First-principles data

Ag2Cu7 [R-3], Au substituting for Cu (next to 6 Ag and 6 Cu), 1 in 28 by SOGGA11 (remark: doubtful: it includes the strain energy of another functional's geometry) -> substitution energy E_sub -0.34 eV
Pb3Sn2Se2Te3 [C2/m], (100) surface, 12.7 Å film by PBEsol -> E_vac − E_CBM 4.10 eV
PtPdCu6 [P4/mmm], nickel replacing palladium, 1 in every 4 substituted by r²SCAN+rVV10 -> density of states within about 0.4 eV of the Fermi energy 0.451 states/eV per atom
In6AlSb7 [P1], Mg substituting for In (site 3 of 3), 1 in 12 by r²SCAN -> calculated largest Eg near the Fermi energy 0.443 eV, calculated occupied-unoccupied gap 0.000 eV
SnGe4S2Se3 (11-20) surface [R3m], film thickness 7.8 Å by HISS (remark: doubtful: the cells may differ in a second way, such as a distortion that only some of them made, so their differences needn't come from the stated change) -> ionization potential 5.33 eV
LaPtAs [P63/mmc], phosphorus replacing arsenic, 1 in every 12 substituted by LDA -> density of states within about 0.4 eV of the Fermi energy 0.370 states/eV per atom
half-Heusler HfNiSi by PBEsol -> atomic volume 15.6 A^3/atom
LaScAl2 (110) surface [P4/mmm], film thickness 12.5 Å by r²SCAN+SOC -> work function Φ 3.28 eV
Cu2SnS3, (010) slab, approximately 11 Å thick, indexed in the ordered unit cell, with O on the outermost S sites by HSE06 -> calculated minimum direct band gap 0.377 eV
Cd2SnGeAs4 (100) surface [I-4], film thickness 15.1 Å by r²SCAN+rVV10 -> ionization potential 4.93 eV
In8TeS2Se5 [Pm], 2D slab, N = 2 layers by BEEF-vdW (remark: doubtful) -> ionization potential 5.77 eV
BeZn2Te3 [Imm2] by SevenNet-0 (machine-learned potential) -> E_form -0.44 eV per atom
TaNi2S3 [P21/m], sheet, 2 layers by r²SCAN+D3(BJ) -> cleavage energy 0.51 J/m²
Bi2Se3O10 [C2/c], phosphorus replacing selenium (3-fold site), 1 in every 6 substituted by r²SCAN+D3(BJ)-ATM -> substitution energy E_sub -3.85 eV
Sn5S6Se4 [Cm], chlorine replacing selenium (site 3 of 4), 1 in every 8 substituted by rVV10 (remark: doubtful: it relaxed to a cell whose proportions differ from the given one's by over 8%) -> substitution energy E_sub -1.10 eV
GeBi2Te4 [R-3m], sulfur replacing tellurium (3-fold site), 1 in every 16 substituted by rVV10 -> substitution energy E_sub -0.25 eV
PtBiSb (001) surface [P213], film thickness 9.9 Å by LDA (remark: doubtful: it includes the strain energy of another functional's geometry) -> γ_surf 0.91 J/m²
Ba2Cu6P3 [P-62m], La substituting for Ba, 1 in 6 by PBEsol -> substitution energy E_sub -0.67 eV
LaZnAl [Imm2] by r²SCAN -> cell parameter a 4.675 Å, cell length b 7.764 Å, cell parameter along the c axis 7.609 Å, volumetric mass density 5.562 g/cm3, avg. NN distance rNN 2.820 Å, shortest nearest-neighbor distance 2.645 Å
MgPb2Sn2S5 [R3m] by PBEsol -> E_form -0.67 eV per atom
KIrF6 (11-20) surface [R-3m], film thickness 3.8 Å by LDA -> largest on-site spin moment 1.174 μ_B
SrMgNiGa (11-20) surface [R3m], film thickness 8.5 Å by HSE06 -> density of states within about 0.2 eV of the Fermi energy 0.518 states/eV per atom
TaSiC2 [Cm] by SOGGA (remark: doubtful: it includes the strain energy of another functional's geometry) -> E_form 0.03 eV per atom
Bi2InSbTe6 [Imm2], (010) surface, 12.7 Å film by r²SCAN -> density of states within about 0.2 eV of the Fermi energy 0.472 states/eV per atom